Computed values

compound; symmetry; theory; volume-specific absorption cross-section σ_abs/V of a small sphere in H₂O (400–700 nm) [μm²/μm³]; volume-specific absorption cross-section σ_abs/V of a small sphere in H₂O (700–1350 nm) [μm²/μm³]
CaTa4Se8; R-3m; DFT (r2SCAN); 24; 6.6
Sr₂LaPtO₆; Fm-3m; DFT (r2SCAN); 2.3; 2.1
α-strontium disilicide; -; DFT (r2SCAN); 9.0; 1.4
TaAlGe; C2/c; DFT (r2SCAN); 11; 5.2
SrPd₃In₃; P6₃/m; DFT (r2SCAN); 25; 3.8
HfZrRhCu; F-43m; DFT (r2SCAN); 22; 5.4
SrMg₃In₉; C2/m; DFT (r2SCAN); 6.9; 2.1
ScAgAl₂; Pnma; DFT (r2SCAN); 13; 3.3
Ba3Ti2O6; I4/mmm; r2SCAN+U; 7.4; 11
Mg8RuIn2; Immm; DFT (r2SCAN); 11; 5.4
Pd₁₂CuBi₃; P4/mmm; DFT (r2SCAN); 12; 3.2
Ba₂PtCu₃Sb₄; P-4m2; DFT (r2SCAN); 17; 10
WIr; P4/mmm; DFT (r2SCAN); 8.6; 4.6
Sm₃TiSb₅; P6₃/mcm; r2SCAN+rVV10; 13; 4.4
NbVW₆; Cmmm; DFT (r2SCAN); 11; 4.2
Sn3SbAs4; Cmmm; DFT (r2SCAN); 5.8; 2.9
Co₂Ir; P6/mmm; DFT (r2SCAN); 9.3; 3.4
SrLaMg2; P4/mmm; DFT (r2SCAN); 27; 7.2
V6RhIr; Pm-3; DFT (r2SCAN); 9.8; 2.5
Ca₂Ni₄AlGe₃; P-4m2; DFT (r2SCAN); 28; 5.9
TiRhIn; P-62m; DFT (r2SCAN); 12; 3.3
LaY₂Sc₂; P4/mbm; DFT (r2SCAN); 19; 4.5
Y₂PdPt; P4/mmm; DFT (r2SCAN); 32; 7.8
Mg3Ga2Sn; P4/mmm; DFT (r2SCAN); 10; 1.7